Calculated properties

Within WC, ScHf₄Ti in Amm2 (+2.4% biaxial (100) strain at constant perpendicular cell length) is found to have a calculated Eg of 0.00 eV.